Computed values

compound & space group & theory & absorption of a small sphere in water (400 to 700 nm) [μm²/μm³] & absorption of a small sphere in water (700 to 1350 nm) [μm²/μm³] \\
\hline
Ca2Au2Al & C2/c & r2SCAN meta-GGA & 31 & 4.3 \\
Ca2Au3Zn5 & P-4m2 & r2SCAN meta-GGA & 26 & 3.1 \\
Ag3AsSe4 & P-43m & r2SCAN+rVV10 & 10 & 8.0 \\
V6CrNi & Cmmm & r2SCAN meta-GGA & 11 & 3.4 \\
DyMn12 & I-4m2 & r2SCAN meta-GGA & 14 & 4.7 \\
Pd2Au7 & P-31m & r2SCAN meta-GGA & 23 & 4.5 \\
Hf2TiAu & P4/mmm & r2SCAN meta-GGA & 16 & 3.5 \\
CaMg3Ga2 & Immm & r2SCAN meta-GGA & 12 & 4.1 \\